Calculated properties

According to r²SCAN ΔSCF on r²SCAN+rVV10 geometries, a surface Hf atom (bonded to 6 O, and to O of the adsorbate; 1.9 Å below the adsorbate-free surface's top heavy atom) beside the adsorbed product of the step O-Ta(NMe2)4* + H2O → O-Ta(NMe2)3(OH)* + HNMe2 (earlier: Ta(NMe2)5 binds at O-H and loses NMe2 as HNMe2) on hydroxylated monoclinic HfO2(-111) surface (2.3 terminal OH/nm², 2.3 bridging OH/nm²) (areal coverage of 0.76 per square nanometer) (remark: its lab check passed, but had no case like this; its calibration, in a metal, may not carry over; the product may have lower forms; less sure for a transition metal in a compound) has an EB(Hf 4f7/2) (adsorbate-free surface E_vac = 0, calibrated to one experimental line) of 21.32 eV. At the rev-vdW-DF2 on r²SCAN+rVV10 geometries level, isolated Au atom on free-standing monolayer 1H-MoS2 stretched biaxially by 6%, with two closest-spaced S vacancies on opposite faces (remark: the same calculation in r2SCAN+rVV10 missed its lab check) shows a depth of the deepest binding site below the free-atom energy (positive if bound) of 3.60 eV, an energy at the top of the pass-through barrier, relative to the atom far from the sheet of -3.36 eV, a relative energy of the deepest site (zero: adatom on pristine sheet) of -2.69 eV and an energy difference between the penetration transition state and an adatom on the pristine sheet, positive if the transition state is higher of -2.44 eV. At the HISS level, interstitial F near the interface of SiO2 on Si(001) (model 2) (1.3 Å into the Si from interface 1, bonded to 2 Si at charge +1, bonded to 1 Si at charge -1, Fermi level at the VBM of Si, against F2 molecules) (remark: one site in one model; not checked against measurements) shows a defect formation energy in charge state +1 of -4.37 eV. According to r2SCAN, a Zn atom (bonded to 3 O; to 4 O without the defect; 2.29 Å from the defect) at an O vacancy holding two H (charge 0; as two H on metals; the missing O was bonded to 4 Zn; nearest metals Zn at 1.7 Å, Zn at 2.0 Å, Zn at 2.5 Å, Zn at 3.1 Å and Zn at 3.4 Å) in amorphous In-Zn-O with In:Zn = 1:3 (remark: not checked against measurements; a learned potential made the glass; includes a lasting rearrangement of the glass; with the core hole its sign may differ) has a Zn 1s XPS binding energy shift (initial-state approximation) referenced to the mean of all Zn sites in the defect-free film of 0.50 eV and a ΔEB(Zn 1s, initial state) with respect to the same site in the defect-free cell of 0.68 eV. At the RPBE//rev-vdW-DF2 level, the reaction Ir(CH2CHCH2)(CH2CHCH)* → Ir(CH2CHCH2)* + CH2CHCH* on Al/Ir-terminated IrAl(110) precovered with 5.9 AlCl per nm² (1.02 nm² cell) (remark: this method puts whole depositions too far uphill; the layer rearranges into a higher form than its reference, and a lower one may exist; an adsorbed state may be short-lived) shows a ΔE_rxn (species adsorbed separately) of -2.56 eV. According to TASK on r²SCAN geometries, cadmium-doped GaAlAs2 (P-4m2) containing 3.4×10²⁰ cm⁻³ of substitutional Cd_Al (3.12% of that sublattice) (ordered alloy supercell, periodic charge-neutral doping, pristine r2SCAN lattice constants, SOC not included) (remark: the same calculation in HSE06 missed its lab check) has a Drude effective mass for an equal density of holes in the rigid bands of the undoped host of 0.464 m_e and a bare plasma frequency ωp of the pristine host under rigid-band p-type doping to the same carrier density of 1.01 eV. According to ωB97X-D3(BJ), the reactant complex of the gas-phase abstraction TaH3Cp2 + O → TaH2Cp2 + OH (triplet state) has a d(Ta–H) for the bond broken by the reaction of 1.75 Å, a Ta-H Mayer bond order (bond broken by the reaction) of 0.85, a r_O–H (bond formed during the reaction) of 2.57 Å and an oxygen-hydrogen bond order from Mayer analysis for the bond that the reaction forms of 0.00. At the harmonic transition-state theory on RPBE//rev-vdW-DF2 level, the reaction Ir(EtCp)(cod)* → Ir(EtCp)* + cod* on Ir(211) precovered with 7.7 O per nm² (1.82 nm² cell, cod: 1,5-cyclooctadiene) (remark: any barrier to entering the layer is left out; may be too fast, as any rise to the separated fragments isn't counted) shows a log10(reaction probability per collision from the gas) at 300 °C, site blocking by the layer ignored of -16.3. According to r²SCAN-D4//ωB97X-D3(BJ), the protonolysis reaction ScBr3 + (CH3)3CNH2 → Sc((CH3)3CNH)Br2 + HBr in the gas phase (remark: the same calculation in ωB97M-V missed its lab check on transition metals' reaction enthalpies) has a ΔHr(T = 298 K) of 82.9 kJ/mol. According to r²SCAN ΔSCF on r²SCAN+rVV10 geometries, a surface Cu atom (bonded to 9 Cu, and to Ga and I of the adsorbate; level with the adsorbate-free surface's top heavy atom) beside reacted GaI3 (split into GaI (on Cu) and 2 × I (on Cu)) on bare Cu(111) surface (areal coverage of 1.14 per square nanometer) (remark: its lab check passed, but had no case like this; other products may be lower) has a Cu 2p3/2 BE (vs. EF, one-point calibration to experiment) of 932.79 eV, a Cu 2p3/2 relative binding energy (substrate line set to zero) of -0.01 eV, an initial-state Cu 2p3/2 chemical shift referenced to the substrate signal of -0.13 eV and a Cu 2p3/2 XPS shift due to final-state effects, measured from the substrate's own peak of 0.12 eV. According to HSE06 at r²SCAN's lattice, a defect pair of a substitutional nitrogen impurity at the oxygen site and a substitutional magnesium impurity at the aluminum site in α-aluminium oxide [R-3c, no. 167] (charge +3, C1 symmetry, local vibrational mode: the 2nd highest of 2, an asymmetric O-N-O stretch) (remark: its lab check passed, but had no case like this) has a harmonic vibrational frequency of 1059 cm-1. According to r2SCAN, an O atom (bonded to 3 In and 1 Ga; 3.99 Å from the defect) at interstitial H (charge +1; as a hydroxyl; nearest metals In at 2.5 Å, Ga at 2.6 Å, Zn at 2.6 Å, In at 2.6 Å and In at 2.7 Å) in In-Ga-Zn oxide (amorphous, 3:1:1 metal atomic ratio) (remark: not checked against measurements; a learned potential made the glass; without the cell's charged background, about 0.2 eV higher per unit of positive charge; with the core hole its sign may differ) has an O 1s XPS binding energy shift (initial-state approximation) referenced to the mean of all O sites in the defect-free film of 0.33 eV and a ΔEB(O 1s, initial state) with respect to the same site in the defect-free cell of 0.53 eV.